Computed values

| Compound | System | Theory | Remark | Isotropic ¹¹⁵In hyperfine coupling (mean over 13 sites where that is In) [MHz] | Isotropic ¹¹⁵In hyperfine coupling (lowest of 13 sites where that is In) [MHz] | Isotropic ¹¹⁵In hyperfine coupling (highest of 13 sites where that is In) [MHz] | Scatter (1σ) of the isotropic ¹¹⁵In hyperfine coupling (over 13 sites where that is In) [MHz] | Isotropic ¹¹⁵In hyperfine coupling (mean over the 8 sites where it's bonded to 4 O) [MHz] | Isotropic ¹¹⁵In hyperfine coupling (mean over the 4 sites where it's bonded to 5 O) [MHz] |
|---|---|---|---|---|---|---|---|---|---|
| amorphous InGaZnO4 of low density (5.53 g/cm³) | metal with the most spin at an O vacancy (charge +1) | LAK on r2SCAN geometries | not checked against measurements; a learned potential made the glass; the isotropic part lacks core polarization; such forms are almost never the stable ones; some sites may ionize in a larger cell | 2957 | 1492 | 5472 | 1446 | 3103 | 2047 |